Simulation summary

At the GGA-PBEsol level, the (100) surface of TeO2 in Ima2 (10.4 Å film) (remark: doubtful: the cells may differ in a second way, such as a distortion that only some of them made, so their differences needn't come from the stated change) shows a calculated bandgap of 2.46 eV. As measured, bulk TeO2 (amorphous) has an optical gap of 3.44 eV.
According to r²SCAN, Ni₇PtSi₄ in I-42m, No. 121 has a calculated bandgap of 0.00 eV.